{"compound": "Y2FeAu", "space_group": "P4/mmm", "system": "biaxially strained by -0.75% in the (001) plane", "method": "DFT (PBEsol)", "computed bandgap [eV]": 0.00}
{"compound": "Mg3ZnSTe3", "space_group": "R3m", "method": "r2SCAN meta-GGA", "computed bandgap [eV]": 2.13}
{"compound": "Ti3CoPt2Si3", "space_group": "P3m1", "method": "PBEsol+SOC", "computed bandgap [eV]": 0.00}
{"compound": "Mg3Y3Hg3TlIn2", "space_group": "Imm2", "method": "HSE06 hybrid DFT", "computed bandgap [eV]": 0.00}
{"compound": "Ru4Si3Ge", "space_group": "R3", "system": "uniaxially strained by -1.2% along [1-100]", "method": "TASK", "computed bandgap [eV]": 0.21}
{"compound": "Li2HgSiS3Se", "space_group": "Cm", "method": "evGW0@r2SCAN", "computed bandgap [eV]": 3.26}
{"compound": "FeCo2Rh", "space_group": "C2/m", "method": "r2SCAN meta-GGA", "computed bandgap [eV]": 0.00}
{"compound": "GdCuSi", "space_group": "P4/nmm", "method": "r2SCAN meta-GGA", "computed bandgap [eV]": 0.00}
{"compound": "Na4TeO5", "space_group": "I4", "system": "+1% equibiaxial strain in (110), other strain components zero", "method": "HSE06 hybrid DFT", "computed bandgap [eV]": 3.54}
{"compound": "Sn3VSe3Te5", "space_group": "P3m1", "method": "BEEF-vdW", "computed bandgap [eV]": 0.00}
{"compound": "Sc5RhAg4", "space_group": "P4/mmm", "method": "TM", "computed bandgap [eV]": 0.00}
{"compound": "LaMnAl6", "space_group": "P4/mmm", "system": "ferromagnetic (001) sheets with alternating magnetization", "method": "DFT (PBEsol)", "computed bandgap [eV]": 0.00}